Computed values

Within LAK ΔSCF on r²SCAN geometries, a Ga atom (neighbours O at 1.88, 1.90, 1.95 and 2.01 Å; H at 1.67 Å; nearest metal In at 2.95 Å; 1.67 Å from the defect) at an O vacancy holding two H (charge 0; as two H on metals; the missing O was bonded to 2 In, 1 Ga and 1 Zn; nearest metals Ga at 2.1 Å, In at 2.2 Å, Zn at 2.3 Å, In at 2.5 Å and Zn at 3.2 Å) in amorphous-phase InGaZnO4 (remark: not checked against measurements; a learned potential made the glass) is found to have a Ga 2p binding energy relative to the average for gallium in the defect-free film of 0.09 eV.